Within DFT (PBEsol), HfVB4 [P6/mmm] is found to have a calculated Eg of 0.00 eV.

Within r2SCAN meta-GGA, Ca3La2Ag3SbF18 [P3] is found to have a mean atomic volume of 13.6 Å³/atom.

Within DD-r2SCANH with spin-orbit coupling, CdSiAsP [I2_12_12_1] is found to have a calculated Eg of 1.88 eV.

YPdAu2 [Pmmn] was studied in DFT-LDA, where its calculated Eg equals 0.00 eV.

Within r2SCAN+rVV10, CuAlSeS [I2_12_12_1] is found to have a net spin moment of 0.00 μ_B/atom.

The (10-14) surface of HoSc2Fe9 [R-3m] was studied in r2SCAN meta-GGA, where its work function equals 3.51 eV.

Within r2SCAN+rVV10, the Tb2AgZn (110) surface [P4/mmm] is found to have a work function of 3.50 eV.

Within r2SCAN meta-GGA, the Ca3MoO6 (11-2) surface [P2_1/c] is found to have a surface energy per unit area of 1.06 J/m2.

Within r2SCAN+rVV10, Cd8Zn3ReTe12 [P1] is found to have a D_calc of 6.04 g/cm3, a formation energy ΔEcp relative to the most competing phases of 166 meV/atom and an atomisation energy per atom of 2.56 eV/atom.

GaTiTaO6 [P42nm] was studied in HSE06 hybrid DFT, where its net spin moment equals 0.00 μ_B/atom.

Within r2SCAN+rVV10, LaCuI [P-3m1] is found to have a net spin moment of 0.00 μ_B/atom.

Within r2SCAN+rVV10, CdGaSbTe [R3m] is found to have a Wulff shape flatness of 1 and an average surface energy of the equilibrium crystal shape of 0.48 J/m2.